According to transition-state theory on RPBE with r2SCAN+rVV10's prefactor, a single Ru adatom on Cu(111) with Ge in a quarter of its top layer (remark: not checked against measurements; functionals disagree on its spin; the added element's arrangement is assumed; the prefactor is assumed, and may be tenfold off) has an atomic exchange rate per path, adatom with surface atom, at 25 °C of 4.6e+08 s⁻¹, an atomic exchange rate per path, adatom with surface atom, at 100 °C of 2.6e+09 s⁻¹, an atomic exchange rate per path, adatom with surface atom, at 250 °C of 1.9e+10 s⁻¹ and an atomic exchange rate per path, adatom with surface atom, at 400 °C of 5.9e+10 s⁻¹.

At the transition-state theory on RPBE with PBEsol's prefactor level, a single Ru adatom on Ta(110) with Cr in a quarter of its top layer (remark: not checked against measurements; the added element's arrangement is assumed; the prefactor is assumed, and may be tenfold off) shows an atomic exchange rate per path, adatom with surface atom, at 25 °C of 3.8e-06 s⁻¹, an atomic exchange rate per path, adatom with surface atom, at 100 °C of 0.014 s⁻¹, an atomic exchange rate per path, adatom with surface atom, at 250 °C of 160 s⁻¹ and an atomic exchange rate per path, adatom with surface atom, at 400 °C of 28000 s⁻¹.

According to transition-state theory on RPBE with PBEsol's prefactor, a single Co adatom on Ru(0001) with Si in a quarter of its top layer (remark: not checked against measurements; the added element's arrangement is assumed; the prefactor is assumed, and may be tenfold off) has an atomic exchange rate per path, adatom with surface atom, at 25 °C of 81 s⁻¹, an atomic exchange rate per path, adatom with surface atom, at 100 °C of 12000 s⁻¹, an atomic exchange rate per path, adatom with surface atom, at 250 °C of 3.5e+06 s⁻¹ and an atomic exchange rate per path, adatom with surface atom, at 400 °C of 8.2e+07 s⁻¹.

At the transition-state theory on RPBE with r2SCAN+rVV10's prefactor level, a single Al atom adsorbed on Al(110) (remark: the same calculation in r2SCAN+rVV10 missed its lab check on barriers; the prefactor is assumed, and may be tenfold off) shows an atomic exchange rate per path, adatom with surface atom, at 25 °C of 5300 s⁻¹, an atomic exchange rate per path, adatom with surface atom, at 100 °C of 330000 s⁻¹, an atomic exchange rate per path, adatom with surface atom, at 250 °C of 3.7e+07 s⁻¹ and an atomic exchange rate per path, adatom with surface atom, at 400 °C of 5.1e+08 s⁻¹.

At the transition-state theory on PBEsol with r2SCAN+rVV10's prefactor level, a single W adatom on one layer of pseudomorphic Ag on Mo(110) (remark: not checked against measurements; the clean slab's structure differs between functionals; the added element's arrangement is assumed; the prefactor is assumed, and may be tenfold off) shows an atomic exchange rate per path, adatom with surface atom, at 25 °C of 0.19 s⁻¹, an atomic exchange rate per path, adatom with surface atom, at 100 °C of 76 s⁻¹, an atomic exchange rate per path, adatom with surface atom, at 250 °C of 71000 s⁻¹ and an atomic exchange rate per path, adatom with surface atom, at 400 °C of 3.1e+06 s⁻¹.

At the transition-state theory on RPBE level, a single Co adatom on fcc Co(100) (remark: the same calculation in r2SCAN+rVV10 missed its lab check on barriers; the prefactor is assumed, and may be tenfold off) shows an atomic exchange rate per path, adatom with surface atom, at 25 °C of 0.00012 s⁻¹, an atomic exchange rate per path, adatom with surface atom, at 100 °C of 0.25 s⁻¹, an atomic exchange rate per path, adatom with surface atom, at 250 °C of 1500 s⁻¹ and an atomic exchange rate per path, adatom with surface atom, at 400 °C of 180000 s⁻¹.

At the transition-state theory on r2SCAN+rVV10 level, a single Ru adatom on W(110) with Mg in a quarter of its top layer (remark: not checked against measurements; the added element's arrangement is assumed; the prefactor is assumed, and may be tenfold off) shows an atomic exchange rate per path, adatom with surface atom, at 25 °C of 1.3e-22 s⁻¹, an atomic exchange rate per path, adatom with surface atom, at 100 °C of 1.1e-15 s⁻¹, an atomic exchange rate per path, adatom with surface atom, at 250 °C of 8.7e-08 s⁻¹ and an atomic exchange rate per path, adatom with surface atom, at 400 °C of 0.0021 s⁻¹.

At the transition-state theory on r2SCAN+rVV10 with PBEsol's prefactor level, a single Pt atom adsorbed on Pt(110) (remark: this method missed its lab check on barriers; the slab's magnetism may be an artefact; the prefactor is assumed, and may be tenfold off) shows an atomic exchange rate per path, adatom with surface atom, at 25 °C of 0.092 s⁻¹, an atomic exchange rate per path, adatom with surface atom, at 100 °C of 45 s⁻¹, an atomic exchange rate per path, adatom with surface atom, at 250 °C of 52000 s⁻¹ and an atomic exchange rate per path, adatom with surface atom, at 400 °C of 2.6e+06 s⁻¹.